formula & space group & method & mean atomic volume [Å3/atom] \\
\hline
monoclinic Ru2MoV8 & C2/m & r2SCAN & 13.4 \\